First-principles data

With r²SCAN, we obtain for 4H-SiC:Te (P63mc, [Te] = 1.3×10²¹ cm⁻³, 2.78% of C sites) (periodic array of neutral dopants, site beside 4 Si (hexagonal), at the undoped r2SCAN lattice, site symmetry m, no spin-orbit coupling) (remark: not checked against measurements; another form is close in energy, and other methods may prefer it; one dopant per cell can't show mixed charge states) a host-band free-carrier density normalised to the dopant density of 0.00.
With TASK on r2SCAN geometries, we obtain for 4H-SiC:Bi (P63mc, [Bi] = 3.0×10²¹ cm⁻³, 6.25% of C sites) (neutral impurity under periodic boundary conditions, hexagonal-layer site surrounded by 4 Si, site-symmetry group 3m, cell held at the undoped r2SCAN lattice, without spin-orbit coupling) (remark: not checked against measurements; another form is close in energy, and other methods may prefer it; one dopant per cell can't show mixed charge states) a host-band free-carrier density normalised to the dopant density of 0.00.
With HSE06 on r2SCAN geometries, we obtain for SnO2 (P42/mnm) at a substitutional Hf doping level of 8.6×10²⁰/cm³ (3.12% of Sn positions) (neutral dopants in a periodic supercell, undoped r2SCAN lattice parameters, without SOC) (remark: not checked against measurements) a host-band free-carrier density normalised to the dopant density of 0.00, a calculated band gap of the pristine host of 2.827 eV and a calculated occupied–unoccupied gap of the doped cell on the sampled k-grid of 2.942 eV.
With LAK on r2SCAN geometries, we obtain for F-43m SiGe containing 2.2×10²⁰ cm⁻³ of N_Si defects (0.926% of Si sites) (chemically ordered alloy, periodic neutral impurities, r2SCAN lattice of the undoped host, spin-orbit coupling neglected) (remark: not checked against measurements; one dopant per cell can't show mixed charge states) a host-band free-carrier density normalised to the dopant density of 0.00.
Calculations on 3C-SiC (F-43m) with Al on 3.7% of the C sites (1.8×10²¹ cm⁻³) (periodic array of neutral dopants, at the undoped r2SCAN lattice, no spin-orbit coupling) with HSE06 on r2SCAN geometries (remark: not checked against measurements; one dopant per cell can't show mixed charge states) yield a host-band free-carrier density normalised to the dopant density of 0.00.
With TASK on r2SCAN geometries, we obtain for the P-4m2 phase of Si3Ge with carbon substituted for 0.694% of its silicon atoms (2.5×10²⁰ dopants per cm³) (ordered alloy, periodic array of neutral dopants, site beside 4 Si, at the undoped r2SCAN lattice, site symmetry -42m, no spin-orbit coupling) (remark: not checked against measurements; another form is close in energy, and other methods may prefer it) a host-band free-carrier density normalised to the dopant density of 0.00.
Calculations on ZnO (P63mc) with Se on 1.39% of the O sites (5.9×10²⁰ cm⁻³) (periodic array of neutral dopants, at the undoped r2SCAN lattice, no spin-orbit coupling) with r²SCAN (remark: not checked against measurements) yield a host-band free-carrier density normalised to the dopant density of 0.00.
With TASK on r2SCAN geometries, we obtain for SnO2 (P42/mnm) with Si on 2.08% of the Sn sites (5.7×10²⁰ cm⁻³) (periodic array of neutral dopants, at the undoped r2SCAN lattice, no spin-orbit coupling) (remark: not checked against measurements) a host-band free-carrier density normalised to the dopant density of 0.00.
With r²SCAN, we obtain for F-43m SiGe with [Pb_Si] = 1.5×10²¹ cm⁻³ (6.25% of Si sites) (chemically ordered alloy, periodic neutral impurities, r2SCAN lattice of the undoped host, spin-orbit coupling neglected) (remark: not checked against measurements) a host-band free-carrier density normalised to the dopant density of 0.00.
Calculations on SnO2 (P42/mnm) at a substitutional Ti doping level of 8.6×10²⁰/cm³ (3.12% of Sn positions) (neutral dopants in a periodic supercell, undoped r2SCAN lattice parameters, without SOC) with LAK on r2SCAN geometries (remark: not checked against measurements) yield a host-band free-carrier density normalised to the dopant density of 0.00.
With TASK on r2SCAN geometries, we obtain for Ge (Fd-3m) with Si on 1.85% of the Ge sites (8.1×10²⁰ cm⁻³) (periodic array of neutral dopants, at the undoped r2SCAN lattice, no spin-orbit coupling, conduction band edge taken at L) (remark: not checked against measurements) a host-band free-carrier density normalised to the dopant density of 0.00.
With TASK on r2SCAN geometries, we obtain for Sr-substituted ZnO (P63mc, Zn-site dopant fraction 6.25%, dopant concentration 2.6×10²¹ cm⁻³) (neutral dopants in a periodic supercell, undoped r2SCAN lattice parameters, without SOC) (remark: not checked against measurements) a host-band free-carrier density normalised to the dopant density of 0.00.
With TASK on r2SCAN geometries, we obtain for Si3Ge (P-4m2) with N on 2.08% of the Si sites (7.5×10²⁰ cm⁻³) (ordered alloy, periodic array of neutral dopants, site beside 4 Si, at the undoped r2SCAN lattice, site symmetry m, no spin-orbit coupling) (remark: not checked against measurements; one dopant per cell can't show mixed charge states) a host-band free-carrier density normalised to the dopant density of 0.00.
With LAK on r2SCAN geometries, we obtain for Al-doped β-Ga2O3 (C2/m, 4.17% of Ga sites substituted, 1.6×10²¹ cm⁻³) (periodic supercell, dopant charge state q = 0, site next to 6 O, undoped r2SCAN cell parameters, site point group m, SOC not included) (remark: not checked against measurements; another form is close in energy, and other methods may prefer it) a host-band free-carrier density normalised to the dopant density of 0.00.
With TASK on r2SCAN geometries, we obtain for InGaZnO4 (R3m) with Sc on 6.25% of the In sites (7.7×10²⁰ cm⁻³) (crystal with Ga and Zn in separate layers, periodic array of neutral dopants, at the undoped r2SCAN lattice, no spin-orbit coupling) (remark: not checked against measurements) a host-band free-carrier density normalised to the dopant density of 0.00.
With LAK on r2SCAN geometries, we obtain for the Fd-3m germanium host with nitrogen impurities at 3.12% occupancy of the Ge site (1.4×10²¹ cm⁻³) (periodic charge-neutral doping, pristine r2SCAN lattice constants, SOC not included, using the L-valley conduction band edge) (remark: not checked against measurements; one dopant per cell can't show mixed charge states) a host-band free-carrier density normalised to the dopant density of 0.00.